Q: What does r2SCAN meta-GGA give for an O vacancy near the interface of SiO2 on Si3N4 (5.1 Å into the amorphous SiO2 from interface 1, at a site bonded to 2 Si) (remark: one site in one model; a metastable level in HSE06; includes a wider rearrangement of the stack; the same calculation in HSE06 missed its lab check)?
A: The (+1/0) charge transition level above the VBM of amorphous Si3N4 is 0.56 eV.